1. YNbSe4 (space group I41/a): TM heat of formation -1.03 eV per atom
2. Sc3CoAl3Ge2 (space group P-62m, No. 189): MACE-MPA-0 (machine-learned potential) (remark: without LO-TO splitting) highest phonon wavenumber at q = 0 (without LO–TO splitting) 340 cm^-1
3. Mg2GeO4 (space group Cmc2_1, No. 36): PBEsol harmonic mean of the directional hole effective masses 1.718 m_e
4. ScGaAl2N4 (space group P-42m, No. 111), [001] axis strained uniaxially by -1.5%: HSE06 calculated band-gap energy 4.32 eV
5. Ba3HfZrTiO9 (space group P3m1, No. 156), biaxial ε∥ = +1%, (0001) plane: PBEsol (remark: without LO-TO splitting) highest phonon wavenumber at q = 0 (without LO–TO splitting) 771 cm^-1
6. NbRuP (space group F-43m, No. 216): LDA incompressibility 226 GPa
7. VSe (space group P6_3/mmc, No. 194), [0001] axis strained uniaxially by -1%: WC (remark: not the ground state) DOS within ~0.2 eV of EF 0.943 states/eV per atom, average vF 2.406 10⁵ m/s, spin polarization near the Fermi level 58.09 %, maximum site-projected spin moment 2.228 Bohr magnetons
8. ZrSnO4 (space group I-4m2, No. 119): PBEsol (remark: doubtful) c-axis κ_lat at 300 K 9.984 W/(m·K)